At the HSE06+D3 level, C₂H₁₂Ga₂N₂ in P2₁/c (pressure: 2 GPa) shows a first-shell N bond distance (max.) of 1.020 angstrom and a volume strain ε_V of -13.00 %.
At the r2SCAN+D3(BJ) level, C4H5N3Se in P-1 (at 4.5 GPa) shows a first-shell N bond distance (max.) of 1.317 angstrom and a volume strain ε_V of -17.58 %.